## freestanding (100)-oriented tetragonal ZrO2 (P42/nmc) thin film with a thickness of 8 cation layers, indexed on a 3.6 × 3.6 × 5.2 Å cell, bare
PBEsol on r2SCAN+rVV10 geometries results
remark: not checked against measurements
E_rel of the parent crystal (reference: bulk monoclinic P21/c): 78.7 meV per cation